Calculated properties

N12 gives HfTi3Se8 (hafnium titanium selenide) in P-3m1, #164 (remark: doubtful: it includes the strain energy of another functional's geometry) an E_mix (ref. HfSe2 and TiSe2, both P-3m1) of 14.37 meV per atom.